First-principles data

When an arsenic-for-hafnium substitution (As_Hf) in baddeleyite-type hafnium(IV) oxide is calculated with HSE06, the distance from the As atom to its nearest neighbour, O (charge +1) is 1.80 Å, the displacement of the As atom from the lattice site (charge +1) is 0.25 Å, the distance from the As atom to its nearest neighbour, O (charge -1) is 1.82 Å and the displacement of the As atom from the lattice site (charge -1) is 0.38 Å.
When the bcc Mo Σ19 (116)[1-10] symmetric tilt grain boundary containing Al (1 solute atom per 0.61 nm²) is calculated with PBEsol (remark: only its sign in r2SCAN was checked against measurements), the Rice-Wang change in the work of separation per solute atom (negative if embrittling) (solute at its most stable site on either fracture surface) is -0.63 eV.
We ran optB88-vdW//r²SCAN+rVV10 on the reaction OH* + nPrCOOH → C4H7O2* + H2O (nPrCOOH = butanoic acid) on amorphous Al2O3 with 7.2×10¹⁴ OH/cm² (supercell area of 1.11 nm²) (remark: r2SCAN+rVV10 missed its lab check on barriers; one patch of a glass that a learned potential made; the slab has a lower form) and found that its activation barrier (from the adsorbed state) is 0.52 eV and its transition-state energy (relative to the separated reactants) is -1.04 eV.
When chlorine hopping between interstitial positions in bixbyite yttrium sesquioxide (path: the lowest for long-range travel, charge -1) is calculated with HSE06 (remark: not checked against measurements), the migration barrier is 1.94 eV.
When a polar Pca2_1 Hf0.5Zr0.5O2(001) slab between the Ti faces of two TiN(111) electrodes shorted together (8 cation planes thick, ordered alloy, rock-salt TiN strained to fit the film, abrupt single-domain model, polarization counted from cubic fluorite, polarized from bottom to top, with one O vacancy between cation planes 3 and 4 from the bottom, on a site that is fourfold in the bulk, one per 79 Å², neutral cell, planes counted from the interface that the polarization points away from) is calculated with r²SCAN+rVV10 (remark: not checked against measurements; the film became distorted at an interface), the mean cation Bader charge in cation plane 1 is 2.19 e, the mean cation Bader charge in cation plane 2 is 2.67 e, the mean cation Bader charge in cation plane 3 is 2.55 e, the mean cation Bader charge in cation plane 4 is 2.59 e, the mean cation Bader charge in cation plane 5 is 2.67 e and the mean cation Bader charge in cation plane 6 is 2.63 e.
We ran PBEsol on antipolar Pbca-HfO2 with 3.12% of the host cations replaced by calcium and 1.56% of the oxygen sites left vacant to compensate (epitaxially strained to the (001) plane of the polar phase at +2% biaxial strain, in its own lowest-energy orientation, single Hf31CaO63 SQS) (remark: not checked against measurements) and found that its energy relative to the polar Pca21 film is -26.7 meV per formula unit.
We ran PBE0-D3(BJ) on the gas-phase reaction Al(CH3CH(CH2)CH3)2Cl → Al(CH3CH(CH2)CH3)(CH3CHCH2)Cl + CH3 (remark: not checked against measurements) and found that its reaction enthalpy at 298 K is 310.0 kJ/mol and its reaction entropy at 298 K and 1 bar is 172 J/(mol K).
When a Cl atom (in CH3AlCl; bonded to Al) of reacted AlMe2Cl (split into CH3AlCl (on Ge) and CH3 (on Ge)) on clean Ge(100)-p(2×2) with buckled dimers (coverage 0.78 × 10¹⁴ cm⁻²) is calculated with r²SCAN on r²SCAN+rVV10 geometries (remark: other products may be lower), the Bader charge of Cl (ground state) is -0.83 e, the Bader charge of Cl (with the core hole, counting its charge) is -0.02 e and the adsorbate's gain of Bader electrons with the core hole (which overstates the charge transfer) is 0.33.